Relaxed structures from a DFT study of a C dangling bond (backed by three C, a C on a Si site of the top layer) near the interface of SiO2 on the polar faces of 4H-SiC (model 4)

They can include metastable forms and reference structures, such as a clean host or a free molecule. Learned potentials proposed many of the starting structures, and made any amorphous part.

A reaction's end (C92H11NO62Si118), relaxed in r2SCAN:
284
Lattice="11.0972 0 0 -0.4268 11.089 0 -0.2095 -0.4619 25.8273" pbc="T T T"
C 8.888 4.113 0.648
C 10.214 9.21 0.553
C 1.648 0.388 0.706
C 9.739 1.117 0.715
C 6.715 1.913 0.684
C 0.766 3.324 0.705
C 7.178 9.96 0.687
C 4.183 10.66 0.738
C 3.771 2.569 0.824
C 5.922 4.712 0.809
C 2.947 5.527 0.773
C -0.044 6.273 0.756
C 8.046 7.027 0.79
C 5.072 7.731 0.821
C 2.184 8.555 0.758
Si 6.316 0.148 1.255
Si 0.352 1.602 1.339
Si 8.452 2.365 1.297
Si 10.596 4.563 1.339
Si 1.68 6.781 1.299
Si 9.77 7.515 1.306
Si 0.806 9.741 1.306
Si 8.921 10.454 1.258
Si 3.35 0.836 1.372
Si 2.481 3.811 1.352
Si 7.629 5.299 1.371
Si 4.645 6.001 1.359
Si 6.771 8.233 1.38
Si 5.446 3.051 1.512
Si 3.842 8.965 1.51
C 6.347 0.123 3.193
C 0.362 1.593 3.228
C 8.469 2.343 3.209
C 10.602 4.551 3.232
C 1.661 6.784 3.214
C 9.763 7.518 3.213
C 0.794 9.719 3.21
C 8.911 10.456 3.18
C 3.353 0.84 3.261
C 5.475 3.054 3.345
C 2.489 3.807 3.25
C 7.623 5.288 3.26
C 4.654 6.012 3.261
C 6.774 8.251 3.263
C 3.808 8.98 3.343
Si 9.748 1.098 3.837
Si -0.055 6.285 3.842
Si 10.182 9.233 3.845
Si 7.2 9.98 3.844
Si 1.64 0.356 3.861
Si 6.777 1.827 3.882
Si 3.757 2.567 3.906
Si 0.781 3.318 3.864
Si 8.902 4.056 3.869
Si 5.922 4.793 3.907
Si 2.93 5.536 3.86
Si 8.06 7.019 3.869
Si 5.083 7.737 3.91
Si 2.074 8.492 3.878
Si 4.226 10.72 3.891
C 1.64 0.358 5.749
C 9.746 1.097 5.736
C 0.78 3.314 5.749
C 2.925 5.535 5.747
C -0.064 6.277 5.735
C 10.177 9.236 5.737
C 7.194 9.979 5.742
C 6.773 1.831 5.77
C 3.769 2.571 5.779
C 8.899 4.05 5.757
C 5.92 4.793 5.781
C 8.05 7.013 5.756
C 5.069 7.747 5.782
C 2.066 8.495 5.759
C 4.217 10.717 5.771
Si 8.048 0.603 6.398
Si 5.063 1.345 6.409
Si 2.059 2.087 6.39
Si 10.175 2.818 6.39
Si 7.198 3.557 6.405
Si 4.204 4.3 6.388
Si 1.213 5.041 6.37
Si 9.328 5.777 6.38
Si 6.342 6.516 6.405
Si 3.352 7.258 6.387
Si 0.357 8.001 6.379
Si 8.469 8.743 6.378
Si 5.493 9.481 6.402
Si 2.501 10.222 6.387
Si 10.6 10.96 6.376
C 11.026 -0.123 8.27
C 8.041 0.604 8.296
C 5.06 1.339 8.303
C 2.06 2.095 8.275
C 10.172 2.816 8.294
C 7.196 3.556 8.303
C 4.205 4.293 8.269
C 1.211 5.039 8.255
C 9.319 5.775 8.272
C 6.326 6.515 8.288
C 3.348 7.255 8.273
C 0.352 8.001 8.272
C 8.461 8.742 8.272
C 5.487 9.48 8.302
C 2.499 10.222 8.278
Si 1.643 0.373 8.888
Si 9.74 1.09 8.93
Si 6.765 1.834 8.937
Si 3.773 2.573 8.899
Si 0.78 3.327 8.91
Si 8.905 4.054 8.928
Si 5.904 4.785 8.909
Si 2.923 5.52 8.878
Si -0.068 6.264 8.881
Si 8.031 7.009 8.888
Si 5.049 7.753 8.915
Si 2.07 8.49 8.886
Si 10.167 9.244 8.886
Si 7.194 9.973 8.932
Si 4.201 10.704 8.937
C 2.924 5.504 10.746
C 1.643 0.384 10.758
C 9.727 1.087 10.835
C 6.759 1.836 10.833
C 3.773 2.564 10.772
C 0.775 3.334 10.805
C 8.905 4.06 10.833
C 5.894 4.778 10.793
C -0.066 6.262 10.755
C 8.021 7.007 10.758
C 5.043 7.755 10.809
C 2.066 8.483 10.761
C 10.168 9.248 10.763
C 7.191 9.976 10.836
C 4.196 10.697 10.846
Si 9.746 7.505 11.324
Si 0.794 9.742 11.344
Si 3.345 0.868 11.443
Si 0.345 1.601 11.4
Si 5.452 3.052 11.446
Si 2.505 3.779 11.415
Si 7.596 5.282 11.415
Si 4.609 6.018 11.397
Si 1.653 6.738 11.354
Si 6.76 8.248 11.428
Si 6.335 0.114 11.484
Si 8.46 2.343 11.479
Si 10.61 4.575 11.489
Si 3.744 8.964 11.472
Si 8.898 10.439 11.505
C 9.739 7.502 13.142
C 1.686 6.682 13.199
C 0.83 9.781 13.18
C 0.317 1.607 13.254
C 2.614 3.658 13.318
C 7.557 5.272 13.3
C 4.588 6.021 13.27
C 6.767 8.243 13.321
C 6.332 0.118 13.392
C 3.37 1.012 13.377
C 8.431 2.362 13.397
C 5.292 3.007 13.363
C 3.719 8.959 13.433
C 10.637 4.598 13.498
C 8.906 10.41 13.528
C 3.755 2.571 13.789
Si 8.088 7.012 13.82
Si 1.612 0.397 13.853
Si 5.802 4.768 13.9
Si 2.922 5.446 13.885
Si -0.011 6.47 13.935
Si 5.076 7.704 13.925
Si 1.89 8.416 13.918
Si 10.337 9.098 13.933
Si 9.732 1.112 13.972
Si 6.706 1.866 14.016
Si 0.842 3.27 13.957
Si 8.851 4.11 14.023
Si 4.173 10.728 13.972
Si 7.133 9.937 14.066
H 3.739 2.566 14.882
C 0.369 8.011 15.148
O 8.427 6.984 15.432
O 1.277 0.338 15.48
O 5.652 4.904 15.531
O 2.818 5.404 15.523
O 5.371 7.514 15.542
O 9.924 1.253 15.613
O 6.906 1.965 15.647
O 0.845 2.973 15.598
O 4.26 10.512 15.6
O 8.612 4.356 15.654
O 6.811 9.88 15.711
Si 0.341 1.514 16.149
H 0.37 8.074 16.23
H 2.913 0.616 16.543
Si 8.459 5.755 16.493
Si 5.614 6.218 16.503
Si 5.477 10.191 16.619
N 3.393 1.462 16.806
Si 2.909 5.509 17.132
Si 6.751 1.879 17.251
H 2.741 2.033 17.327
O 7.045 6.033 17.298
H 4.112 1.17 17.447
O 9.785 5.77 17.408
O 6.177 0.403 17.541
O 1.45 6.112 17.533
O 4.309 6.297 17.468
O 0.457 1.449 17.735
O 5.672 2.986 17.709
O 4.924 9.19 17.793
O 3.231 4.158 17.976
O 8.069 1.948 18.217
Si -0.015 6.233 18.238
O -0.327 7.792 18.583
Si 4.534 3.518 18.722
Si 0.237 0.901 19.234
O 10.508 10.406 19.187
Si 4.611 9.638 19.334
O 3.967 -0.239 19.462
O 3.857 2.334 19.552
O 0.063 5.264 19.556
Si 0.001 8.972 19.64
Si 8.518 1.973 19.792
O 5.391 4.424 19.772
O 1.603 9.044 19.78
O 10.142 1.812 19.86
O 5.986 10.04 20.017
O 1.631 1.009 20.051
Si 3.245 1.007 20.191
O 2.266 6.501 20.232
O 4.05 8.398 20.22
O 7.914 3.386 20.36
Si 2.546 8.049 20.642
O 7.992 0.777 20.768
Si 1.107 5.477 20.757
Si 6.457 3.907 20.893
O 8.27 9.277 20.942
O -0.5 8.493 21.105
Si 7.094 10.36 21.105
O 1.841 4.176 21.393
O 5.822 2.599 21.599
O 8.595 6.751 21.736
O 3.648 1.086 21.77
Si 9.17 8.263 21.806
O 6.585 5.121 21.943
O 0.416 6.187 22.039
O 2.159 8.226 22.222
Si 4.584 2.166 22.523
O 6.571 10.077 22.616
Si 7.526 6.114 22.782
Si 2.46 4.381 22.899
O 3.802 3.517 22.957
Si 1.405 7.032 23.042
O 2.63 5.959 23.31
O 6.659 7.382 23.394
O 9.192 8.57 23.412
Si 6.262 8.949 23.742
O 5.214 1.54 23.887
O 8.286 5.193 23.921
O 4.652 9.031 23.949
O 7.658 2.563 24.044
O 2.978 -0.349 24.14
O 1.014 1.433 24.104
O 10.128 3.239 24.092
O 1.474 3.932 24.072
O -0.012 10.061 24.073
O 0.335 7.469 24.179
Si 10.38 8.683 24.519
Si 8.668 3.73 24.587
Si 1.483 0.003 24.678
Si 0.484 2.844 24.687
Si 6.279 2.279 24.86
Si 3.475 9.622 24.873
O 7.049 9.475 25.06
O 5.745 3.838 25.216
O 2.46 8.324 25.196
H 9.533 0.664 25.442
H 2.775 5.075 25.51
H -0.259 5.793 25.489
H 7.795 6.567 25.527
H 3.627 2.118 25.558
H 4.804 7.274 25.556

A reaction's end (C92H11NO62Si118), relaxed in r2SCAN:
284
Lattice="11.0972 0 0 -0.4268 11.089 0 -0.2095 -0.4619 25.8273" pbc="T T T"
C 8.885 4.115 0.639
C 10.208 9.214 0.559
C 1.645 0.389 0.705
C 9.737 1.117 0.715
C 6.712 1.911 0.679
C 0.761 3.323 0.709
C 7.174 9.96 0.681
C 4.179 10.66 0.734
C 3.769 2.568 0.823
C 5.922 4.71 0.806
C 2.947 5.527 0.776
C -0.044 6.273 0.756
C 8.046 7.026 0.785
C 5.071 7.73 0.818
C 2.181 8.555 0.757
Si 6.314 0.146 1.252
Si 0.35 1.602 1.342
Si 8.451 2.366 1.293
Si 10.593 4.564 1.339
Si 1.68 6.781 1.3
Si 9.769 7.515 1.307
Si 0.804 9.742 1.307
Si 8.917 10.455 1.26
Si 3.348 0.836 1.371
Si 2.479 3.81 1.352
Si 7.628 5.298 1.369
Si 4.645 6 1.359
Si 6.77 8.232 1.376
Si 5.445 3.05 1.51
Si 3.842 8.964 1.507
C 6.35 0.121 3.191
C 0.365 1.59 3.23
C 8.472 2.341 3.207
C 10.604 4.549 3.232
C 1.664 6.781 3.215
C 9.767 7.515 3.214
C 0.797 9.717 3.21
C 8.913 10.454 3.18
C 3.356 0.838 3.26
C 5.479 3.051 3.343
C 2.492 3.804 3.25
C 7.627 5.286 3.258
C 4.658 6.009 3.259
C 6.778 8.248 3.26
C 3.811 8.977 3.34
Si 9.752 1.096 3.838
Si -0.051 6.282 3.845
Si 10.186 9.23 3.846
Si 7.204 9.977 3.843
Si 1.644 0.353 3.862
Si 6.781 1.825 3.881
Si 3.761 2.564 3.906
Si 0.785 3.316 3.866
Si 8.906 4.053 3.87
Si 5.927 4.79 3.906
Si 2.934 5.533 3.861
Si 8.064 7.016 3.869
Si 5.088 7.734 3.909
Si 2.078 8.489 3.878
Si 4.23 10.718 3.889
C 9.754 1.093 5.737
C 2.933 5.531 5.746
C -0.055 6.272 5.738
C 10.186 9.231 5.738
C 7.204 9.974 5.741
C 1.647 0.353 5.75
C 6.782 1.827 5.769
C 3.777 2.566 5.779
C 0.788 3.309 5.75
C 8.908 4.045 5.758
C 5.929 4.788 5.779
C 8.059 7.008 5.756
C 5.077 7.743 5.781
C 2.074 8.49 5.759
C 4.225 10.713 5.769
Si 8.057 0.599 6.399
Si 5.073 1.34 6.408
Si 2.068 2.082 6.391
Si 10.184 2.813 6.393
Si 7.208 3.552 6.406
Si 4.213 4.296 6.388
Si 1.223 5.035 6.374
Si 9.337 5.771 6.384
Si 6.352 6.511 6.405
Si 3.36 7.253 6.388
Si 0.366 7.996 6.383
Si 8.479 8.737 6.38
Si 5.503 9.477 6.397
Si 2.51 10.216 6.387
Si 10.608 10.954 6.378
C -0.06 -0.132 8.273
C 8.055 0.598 8.297
C 5.075 1.334 8.302
C 2.073 2.087 8.277
C 10.185 2.808 8.298
C 7.21 3.551 8.303
C 4.219 4.288 8.266
C 1.226 5.031 8.259
C 9.333 5.767 8.275
C 6.34 6.508 8.288
C 3.361 7.248 8.274
C 0.366 7.993 8.277
C 8.475 8.733 8.274
C 5.503 9.477 8.293
C 2.512 10.213 8.278
Si 1.654 0.363 8.887
Si 9.754 1.083 8.934
Si 6.78 1.831 8.938
Si 3.788 2.569 8.893
Si 0.794 3.32 8.915
Si 8.918 4.047 8.935
Si 5.918 4.777 8.914
Si 2.938 5.512 8.886
Si -0.052 6.255 8.89
Si 8.045 6.999 8.895
Si 5.065 7.752 8.908
Si 2.084 8.48 8.894
Si 10.181 9.234 8.893
Si 7.21 9.965 8.929
Si 4.217 10.696 8.928
C 1.658 0.369 10.759
C 9.746 1.076 10.842
C 6.78 1.832 10.839
C 3.79 2.557 10.767
C 0.794 3.323 10.813
C 8.922 4.049 10.838
C 5.909 4.768 10.797
C 2.948 5.492 10.751
C -0.044 6.25 10.761
C 8.038 6.993 10.763
C 5.065 7.76 10.79
C 2.086 8.471 10.77
C 10.185 9.235 10.771
C 7.213 9.966 10.832
C 4.216 10.688 10.837
Si 9.765 7.487 11.335
Si 3.363 0.856 11.408
Si 0.365 1.588 11.405
Si 5.466 3.046 11.448
Si 2.526 3.771 11.423
Si 7.607 5.266 11.438
Si 4.636 6.03 11.391
Si 1.679 6.719 11.38
Si 6.78 8.237 11.426
Si 0.812 9.725 11.356
Si 6.358 0.104 11.469
Si 8.485 2.335 11.488
Si 10.625 4.566 11.495
Si 3.766 8.954 11.47
Si 8.917 10.427 11.511
C 4.635 6.089 13.228
C 1.737 6.641 13.209
C 9.762 7.474 13.151
C 0.85 9.759 13.198
C 3.39 0.977 13.331
C 0.341 1.579 13.267
C 2.625 3.601 13.323
C 7.551 5.246 13.31
C 6.798 8.238 13.32
C 6.357 0.102 13.373
C 8.463 2.347 13.419
C 5.293 2.963 13.371
C 3.746 8.959 13.45
C 10.652 4.58 13.502
C 8.926 10.394 13.544
Si 1.642 0.368 13.849
C 3.758 2.486 13.764
Si 8.101 6.979 13.817
Si 0.845 3.26 13.938
Si 0.041 6.448 13.935
Si 5.11 7.713 13.927
Si 1.913 8.367 13.926
Si 10.354 9.065 13.947
Si 4.202 10.711 13.935
Si 9.768 1.086 13.99
Si 6.739 1.842 13.992
Si 8.851 4.117 14.043
Si 5.697 4.773 13.982
Si 3.075 5.372 13.997
Si 7.15 9.92 14.057
H 4.164 4.471 14.736
C 0.39 7.989 15.156
N 3.735 2.422 15.309
O 8.424 6.988 15.434
O 1.493 0.422 15.511
O 10.034 1.2 15.633
H 3.949 1.474 15.643
O 6.891 1.937 15.635
O 0.921 2.975 15.602
O 5.965 5.025 15.602
O 2.607 5.697 15.575
O 5.364 7.558 15.562
O 4.241 10.716 15.602
H 2.805 2.687 15.662
H 4.404 3.079 15.713
O 8.656 4.366 15.683
O 6.757 9.882 15.693
Si 0.443 1.501 16.168
H 0.407 8.031 16.238
Si 8.48 5.778 16.514
Si 5.705 6.31 16.565
Si 5.441 10.223 16.61
Si 6.723 1.867 17.237
Si 2.9 5.635 17.155
O 9.836 5.778 17.395
O 7.124 6.16 17.407
O 4.36 6.315 17.492
O 6.218 0.383 17.569
O 5.507 2.89 17.566
O 1.488 6.23 17.703
O 0.57 1.444 17.754
O 3.217 4.174 17.828
O 4.843 9.222 17.76
O 8.004 2.045 18.216
Si -0.029 6.272 18.292
Si 4.459 3.495 18.645
O -0.418 7.812 18.639
Si 0.229 0.909 19.239
O 10.473 10.424 19.187
Si 4.56 9.662 19.314
O 3.917 -0.213 19.436
O 3.715 2.344 19.455
O 0.029 5.287 19.6
O 5.392 4.357 19.665
Si -0.041 8.995 19.668
O 10.116 1.837 19.8
Si 8.495 1.998 19.782
O 1.565 9.034 19.783
O 5.941 10.049 20.002
O 1.578 0.988 20.128
Si 3.195 1.021 20.183
O 4.011 8.419 20.204
O 2.267 6.496 20.294
O 7.913 3.406 20.379
O 7.971 0.778 20.727
Si 2.519 8.059 20.656
Si 6.435 3.921 20.848
Si 1.081 5.49 20.794
O 8.231 9.273 20.935
Si 7.06 10.363 21.083
O 10.577 8.55 21.151
O 1.805 4.18 21.423
O 5.794 2.623 21.563
O 3.643 1.125 21.745
O 8.586 6.763 21.734
Si 9.141 8.281 21.82
O 6.539 5.164 21.868
O 0.393 6.212 22.067
O 2.143 8.251 22.237
Si 4.575 2.194 22.514
O 6.547 10.093 22.602
Si 7.492 6.119 22.751
Si 2.449 4.398 22.917
O 3.801 3.548 22.952
Si 1.391 7.057 23.063
O 2.612 5.977 23.326
O 6.634 7.391 23.369
O 9.16 8.581 23.426
Si 6.245 8.959 23.731
O 5.21 1.556 23.867
O 8.234 5.177 23.885
O 4.637 9.039 23.939
O 7.658 2.551 24.039
O 2.964 -0.344 24.136
O 1.001 1.44 24.103
O 10.127 3.264 24.086
O 1.482 3.934 24.097
O -0.036 10.075 24.076
O 0.317 7.489 24.196
Si 10.357 8.698 24.527
Si 8.655 3.733 24.575
Si 1.469 0.009 24.678
Si 0.476 2.85 24.692
Si 6.277 2.277 24.856
Si 3.463 9.626 24.87
O 7.034 9.476 25.052
O 5.747 3.837 25.213
O 2.454 8.325 25.192
H 9.534 0.663 25.442
H 2.777 5.075 25.514
H -0.259 5.794 25.489
H 7.799 6.564 25.522
H 3.624 2.118 25.556
H 4.803 7.272 25.553

A reaction's end (C92H11NO62Si118), relaxed in r2SCAN:
284
Lattice="11.0972 0 0 -0.4268 11.089 0 -0.2095 -0.4619 25.8273" pbc="T T T"
C 8.885 4.109 0.639
C 10.213 9.209 0.551
C 1.646 0.385 0.7
C 9.739 1.115 0.709
C 6.714 1.909 0.681
C 0.764 3.322 0.698
C -0.044 6.271 0.75
C 7.175 9.961 0.679
C 4.18 10.657 0.732
C 3.771 2.567 0.818
C 5.922 4.708 0.801
C 2.948 5.526 0.766
C 8.048 7.025 0.782
C 5.072 7.729 0.814
C 2.18 8.552 0.757
Si 6.315 0.145 1.253
Si 0.352 1.601 1.334
Si 8.452 2.362 1.292
Si 2.481 3.809 1.344
Si 10.595 4.561 1.331
Si 1.68 6.778 1.295
Si 9.771 7.512 1.301
Si 0.805 9.74 1.304
Si 8.92 10.453 1.252
Si 3.35 0.834 1.366
Si 7.629 5.297 1.363
Si 4.646 5.999 1.352
Si 6.772 8.232 1.371
Si 5.447 3.05 1.508
Si 3.842 8.962 1.505
C 6.352 0.122 3.188
C 0.368 1.592 3.222
C 8.475 2.342 3.203
C 2.495 3.806 3.242
C 10.607 4.55 3.224
C 1.667 6.782 3.208
C 9.769 7.517 3.207
C 0.8 9.719 3.205
C 8.916 10.455 3.174
C 3.359 0.839 3.254
C 5.482 3.053 3.34
C 7.629 5.287 3.252
C 4.661 6.011 3.252
C 6.781 8.25 3.254
C 3.814 8.979 3.337
Si 9.755 1.098 3.831
Si -0.048 6.284 3.836
Si 10.188 9.232 3.839
Si 7.206 9.979 3.837
Si 1.647 0.356 3.855
Si 6.784 1.827 3.877
Si 3.764 2.567 3.899
Si 0.788 3.318 3.857
Si 8.908 4.055 3.863
Si 5.93 4.792 3.9
Si 2.937 5.535 3.852
Si 8.067 7.018 3.862
Si 5.091 7.736 3.903
Si 2.08 8.491 3.871
Si 4.233 10.72 3.885
C 1.652 0.358 5.742
C 9.758 1.097 5.729
C 0.792 3.314 5.741
C 8.912 4.05 5.75
C 2.937 5.535 5.738
C -0.052 6.277 5.728
C 8.062 7.013 5.749
C 10.189 9.236 5.731
C 7.206 9.979 5.735
C 6.786 1.831 5.763
C 3.782 2.57 5.771
C 5.933 4.793 5.773
C 5.082 7.748 5.774
C 2.078 8.494 5.751
C 4.23 10.717 5.764
Si 8.061 0.603 6.392
Si 5.077 1.345 6.402
Si 2.073 2.088 6.381
Si 10.188 2.818 6.384
Si 7.212 3.557 6.399
Si 4.218 4.3 6.38
Si 1.227 5.041 6.362
Si 9.341 5.777 6.374
Si 6.355 6.517 6.398
Si 3.366 7.258 6.377
Si 0.37 8.001 6.372
Si 8.482 8.743 6.371
Si 5.507 9.481 6.395
Si 2.515 10.222 6.378
Si 10.612 10.96 6.369
C 1.231 5.041 8.245
C -0.054 -0.122 8.261
C 8.06 0.604 8.289
C 5.081 1.34 8.296
C 2.08 2.097 8.265
C 10.191 2.816 8.287
C 7.215 3.558 8.297
C 4.224 4.295 8.259
C 9.337 5.775 8.266
C 6.345 6.516 8.282
C 3.369 7.256 8.261
C 0.371 8.003 8.265
C 8.477 8.742 8.264
C 5.507 9.482 8.296
C 2.519 10.222 8.267
Si 1.663 0.374 8.874
Si 9.759 1.091 8.925
Si 6.787 1.836 8.932
Si 3.794 2.575 8.886
Si 0.8 3.33 8.9
Si 8.925 4.054 8.926
Si 5.924 4.786 8.902
Si 2.943 5.522 8.868
Si -0.049 6.265 8.875
Si 8.05 7.01 8.883
Si 5.069 7.756 8.91
Si 2.093 8.49 8.875
Si 10.183 9.245 8.878
Si 7.215 9.975 8.928
Si 4.221 10.705 8.929
C 1.67 0.382 10.739
C 2.95 5.509 10.733
C -0.042 6.264 10.748
C 2.097 8.482 10.747
C 9.753 1.088 10.828
C 6.789 1.839 10.83
C 3.8 2.568 10.758
C 0.802 3.338 10.791
C 8.931 4.059 10.831
C 5.919 4.78 10.786
C 8.044 7.008 10.752
C 5.066 7.76 10.806
C 10.186 9.248 10.751
C 7.218 9.979 10.833
C 4.221 10.701 10.839
Si 1.678 6.741 11.342
Si 9.77 7.507 11.319
Si 0.817 9.736 11.316
Si 3.368 0.873 11.424
Si 0.375 1.603 11.384
Si 5.48 3.054 11.434
Si 2.533 3.784 11.397
Si 7.622 5.283 11.411
Si 4.635 6.022 11.388
Si 6.786 8.251 11.424
Si 6.362 0.119 11.477
Si 8.494 2.34 11.488
Si 10.638 4.576 11.485
Si 3.769 8.972 11.47
Si 8.927 10.446 11.511
C 9.764 7.502 13.136
C 0.855 9.761 13.137
C 0.366 1.607 13.223
C 1.716 6.686 13.187
C 2.648 3.669 13.295
C 7.585 5.272 13.296
C 4.616 6.029 13.262
C 6.794 8.247 13.316
C 6.36 0.126 13.383
C 3.394 1.021 13.353
C 8.477 2.356 13.412
C 5.327 3.01 13.352
C 10.67 4.596 13.493
C 3.749 8.977 13.454
C 8.94 10.421 13.547
Si 1.63 0.368 13.812
C 3.784 2.581 13.761
Si 8.115 7.015 13.813
Si 0.88 3.26 13.947
Si 5.831 4.774 13.888
Si 2.948 5.454 13.869
Si 0.018 6.471 13.926
Si 5.104 7.709 13.922
Si 1.912 8.42 13.909
Si 10.366 9.103 13.925
Si 9.821 1.124 14.024
Si 6.751 1.866 14.015
Si 8.885 4.107 14.021
Si 4.195 10.761 13.962
Si 7.155 9.943 14.06
H 3.779 2.631 14.851
C 0.397 8.015 15.136
O 1.299 0.194 15.408
O 8.44 6.99 15.429
O 5.667 4.895 15.522
O 2.842 5.415 15.512
O 5.384 7.505 15.54
O 10.138 1.304 15.609
O 0.969 2.98 15.569
O 8.629 4.36 15.648
O 4.242 10.718 15.618
O 6.918 1.954 15.658
O 6.755 9.873 15.691
Si 0.628 1.485 16.232
H 0.396 8.085 16.217
H 3.234 1.641 16.292
Si 8.476 5.756 16.484
Si 5.632 6.209 16.495
Si 5.448 10.24 16.61
N 2.513 1.552 16.997
Si 2.915 5.532 17.118
Si 6.74 1.878 17.262
O 7.06 6.021 17.292
O 9.802 5.775 17.4
H 2.733 0.693 17.489
O 1.462 6.136 17.527
O 4.33 6.286 17.469
O 6.248 0.383 17.58
H 2.591 2.341 17.626
O 5.526 2.893 17.62
O 4.832 9.229 17.747
O 0.182 1.398 17.788
O 3.215 4.167 17.964
Si -0.007 6.239 18.235
O 8.004 2.058 18.278
O -0.331 7.791 18.596
Si 4.512 3.501 18.714
Si 0.138 0.887 19.289
Si 4.57 9.656 19.303
O 10.431 10.387 19.283
O 3.936 -0.201 19.436
O 0.074 5.257 19.544
O 3.782 2.358 19.559
O 5.428 4.388 19.718
Si -0.039 8.959 19.675
O 1.563 9.069 19.807
Si 8.472 1.995 19.85
O 1.588 1.006 20.029
O 10.084 1.801 19.986
O 5.965 9.992 19.984
Si 3.198 1.017 20.206
O 2.25 6.516 20.229
O 4.007 8.422 20.195
O 7.911 3.406 20.463
Si 2.517 8.064 20.644
O 7.892 0.776 20.765
Si 1.107 5.475 20.754
Si 6.431 3.912 20.916
O 8.255 9.288 20.956
O 10.568 8.441 21.13
Si 7.049 10.343 21.09
O 1.86 4.181 21.384
O 5.763 2.607 21.593
O 8.541 6.748 21.74
O 3.608 1.086 21.779
Si 9.132 8.253 21.821
O 6.505 5.139 21.956
O 0.414 6.166 22.044
O 2.143 8.226 22.226
Si 4.55 2.159 22.54
O 6.521 10.058 22.598
Si 7.481 6.107 22.792
Si 2.444 4.386 22.905
O 3.771 3.502 22.996
Si 1.394 7.028 23.044
O 2.627 5.963 23.314
O 6.631 7.375 23.419
O 9.166 8.559 23.425
Si 6.234 8.946 23.744
O 5.203 1.524 23.886
O 8.256 5.173 23.907
O 4.627 9.017 23.946
O 7.646 2.547 24.034
O 2.966 -0.353 24.132
O 1.018 1.437 24.096
O 10.111 3.219 24.085
O 1.433 3.95 24.06
O -0.03 10.065 24.066
O 0.32 7.469 24.174
Si 10.368 8.684 24.519
Si 8.653 3.716 24.578
Si 1.472 0.002 24.672
Si 0.471 2.842 24.68
Si 6.271 2.267 24.858
Si 3.46 9.619 24.872
O 7.026 9.493 25.05
O 5.743 3.829 25.209
O 2.445 8.323 25.193
H 9.533 0.663 25.436
H 2.777 5.075 25.503
H -0.258 5.792 25.483
H 7.802 6.565 25.519
H 4.802 7.272 25.548
H 3.627 2.116 25.552
